Crystal & Symmetry & Case & Method & Remark & Work function Φ [eV] \\
\hline
SnSi8C & Cm & (010) surface, 7.4 Å film & MVS & - & 5.1 \\
RuCuAl3 & I4mm & (110) surface, 8.8 Å film & r2SCAN meta-GGA & - & 4.5 \\
tantalum diarsenide & #12 & (010) surface, 8.4 Å film & HISS & doubtful & 4.8 \\
Au3Sn2Sb & C2/c & (001) surface, 9.5 Å film & HSE06 hybrid DFT & - & 4.3 \\
Ag7Cu2 & #12 & (100) surface, 4.3 Å film & DFT-LDA & - & 4.9 \\
Ti2Fe & I4/mmm & (101) surface, 8.4 Å film & HSE06 hybrid DFT & - & 3.2 \\
Hf2RhZn & - & (110) film, about 9 Å thick, with Cu for the outermost Rh & DFT (PBEsol) & - & 4.3 \\
Ni4Cu3Zn & I4/mmm & (100) surface, 7.9 Å film & HSE06 hybrid DFT & doubtful: the cells may be in different spin or electronic states, so their differences needn't come from the stated change & 4.8 \\